Simulation summary

compound, system, theory, remark, defect-induced shift of the same atom's O K-edge onset [eV], O K-edge absorption centroid shift relative to the same atom without the defect [eV]
am-InGaZnO4, "O atom (neighbours Zn at 1.94 Å (which has 4 O), Zn at 1.95 Å (4 O), Zn at 2.06 Å (5 O), In at 2.51 Å (6 O); 3.32 Å from the defect) at an O vacancy (charge 0; the missing O was bonded to 2 In and 2 Zn; nearest metals In at 1.7 Å, Zn at 1.8 Å, In at 2.4 Å, Ga at 3.0 Å and Zn at 3.5 Å)", r2SCAN with a full core hole, such values missed their lab check; a learned potential made the glass; includes a lasting rearrangement of the glass, -0.61, -0.46